DFT results

| formula | space group | system | method | remark | result |
|---|---|---|---|---|---|
| tetragonal AlCuMn | P4/nmm, #129 | - | PBEsol | - | lowest Γ-point phonon frequency excluding acoustic modes (imaginary reported as negative) 141.4 cm-1 |
| Ti5Al2 | C2/m | - | HSE06 | - | V/N 16.5 Å^3/atom |
| rhombohedral InO<sub>6</sub>ScZn<sub>3</sub> | R3m, #160 | under an applied pressure of 4 GPa | r2SCAN | - | cell length a 3.333 Å; c lattice constant 41.48 Å; density 5.642 g cm⁻³; mean nearest-neighbour (NN) spacing 1.973 Å; shortest O–X distance (X in the first shell) 1.924 Å; largest O–ligand distance in the first coordination shell 2.184 Å |
| orthorhombic germanium(IV) sulfide | Fdd2, #43 | uniaxial strain ε = -1.6% along [010] | r2SCAN | doubtful: it relaxed to a cell whose proportions differ from the given one's by over 8%; without LO-TO splitting | highest-frequency Γ mode without LO–TO splitting 432 cm-1 |
| tetragonal AsB<sub>2</sub>P | I-42d, #122 | uniaxial strain ε = -3% along [110] | HSE06 | - | computed E<sub>gap</sub> 1.61 eV |
| tetragonal Ca<sub>3</sub>EuZn<sub>2</sub> | P4mm, #99 | - | PET-OMat-S (machine-learned potential) | - | bulk modulus B 22 GPa |
| BaCaIn2Al2Te8 | P422 | (001) biaxial strain, ε = -2% | PBEsol | without LO-TO splitting | highest-frequency Γ mode without LO–TO splitting 316 cm-1 |
| hexagonal yttrium disilicide | P6/mmm, #191 | uniaxial strain ε = +2.4% along [1-100] | SCAN+rVV10 | - | near-Fermi-level density of states (DOS, window half-width ≈ 0.2 eV) 0.501 states/eV per atom; average v<sub>F</sub> 7.433 10⁵ m/s; stress along the uniaxial loading direction (positive for tension) -2.506 GPa |
| ScGaN2 | Pmc21 | - | PBEsol | - | heat of formation -1.14 eV per atom |
| tetragonal C<sub>2</sub>SiTi | P-4m2, #115 | - | PBEsol | without LO-TO splitting | highest-frequency Γ mode without LO–TO splitting 762 cm-1 |
| tetragonal CIn<sub>2</sub>Sc<sub>4</sub> | I4/mmm, #139 | - | MACE-MPA-0 (machine-learned potential) | - | heat of formation -0.48 eV per atom |
| Zr2Ir3In2 | R-3m | - | LDA | - | computed E<sub>gap</sub> 0.00 eV |